Calculated properties

## O vacancy with 2 N in place of 2 O beside it near the interface of amorphous HfO2 on monolayer WSe2, in the amorphous HfO₂, 2.0 Å away from interface 1
r²SCAN+rVV10 results
remark: one site in one model; the defect moves or rebonds away from this site; includes a wider rearrangement of the stack; a lower structure may be missing; a nearby site is lower; a lower state of another sort isn't counted; not checked against measurements
passivation reaction energy (negative if exothermic) exchanging atoms with N2 molecules and O2 molecules (Fermi level at mid-gap of monolayer WSe2): 7.17 eV

## O vacancy with 2 N in place of 2 O beside it near the interface of amorphous Al2O3 on ZnO(11-20), in the amorphous Al₂O₃, 0.5 Å away from interface 1
HISS results
remark: one site in one model; a lower structure may be missing; not checked against measurements
passivation reaction energy (negative if exothermic) exchanging atoms with N₂ molecules and O₂ molecules at a Fermi level at mid-gap of ZnO: 9.18 eV